[r²SCAN] zinc-blende CdTe (F-43m), Os on Cd's site, charge +2, atom: Te with 1 Os at 2.55 Å and 3 Cd at 2.99 Å, 2.6 Å from the defect: ground-state partial charge on tellurium from Bader analysis = -0.31 e, defect-induced change in the Bader charge on tellurium = 0.29 e